We ran r2SCAN+rVV10 on the (001) surface of tetragonal zirconium tin oxide Zr3SnO8 in I-42m, tetragonal and found that its surface energy is 1.55 J/m².
We ran r2SCAN meta-GGA on the (20-21) surface of hexagonal intermetallic TcIr3 in P6_3/mmc, hexagonal and found that its surface energy is 2.93 J/m².
When the (100) surface of Ga3Sc2Y3O12 garnet is calculated with r2SCAN meta-GGA (remark: may be polar), the surface energy is 2.10 J/m².
When the (010) surface of orthorhombic intermetallic Hf5Pb2 in Cmcm, orthorhombic is calculated with r2SCAN+rVV10, the surface energy is 1.09 J/m².
We ran r2SCAN meta-GGA on the (101) surface of BaRhIn3Sn in Pmma and found that its surface energy is 0.69 J/m².
We ran r2SCAN meta-GGA on the (011) surface of ScTaB4 in Immm and found that its surface energy is 2.88 J/m².
When the (150) surface of orthorhombic praseodymium indium nitride Pr2InN in Cmcm, orthorhombic is calculated with r2SCAN meta-GGA, the surface energy is 0.84 J/m².
We ran r2SCAN+rVV10 on the (10-10) surface of wurtzite BP and found that its surface energy is 1.80 J/m².
When the (11-20) surface of trigonal manganese cobalt silicide Mn2Co3Si in P-3m1, trigonal is calculated with r2SCAN meta-GGA, the surface energy is 2.51 J/m².
We ran r2SCAN meta-GGA on the (010) surface of Bf-TiB and found that its surface energy is 2.06 J/m².
When the (33-1) surface of monoclinic Zn3Se2S in Cc, monoclinic is calculated with r2SCAN+rVV10, the surface energy is 0.60 J/m².
We ran r2SCAN+rVV10 on the (105) surface of tetragonal beryllium mercury tin arsenide BeHgSn2As4 in I-42m, tetragonal and found that its surface energy is 0.80 J/m².
When the (102) surface of chalcopyrite InAgS2 in I-42d, tetragonal is calculated with r2SCAN meta-GGA, the surface energy is 0.49 J/m².
When the (010) surface of orthorhombic cesium erbium cadmium telluride CsErCdTe3 in Cmcm, orthorhombic is calculated with r2SCAN meta-GGA, the surface energy is 0.19 J/m².
When the (10-12) surface of hexagonal calcium copper antimonide CaCuSb in P6_3/mmc, hexagonal is calculated with r2SCAN meta-GGA, the surface energy is 0.79 J/m².
When the (100) surface of orthorhombic lithium strontium bromide Li2SrBr4 in Pnma, orthorhombic is calculated with r2SCAN meta-GGA, the surface energy is 0.21 J/m².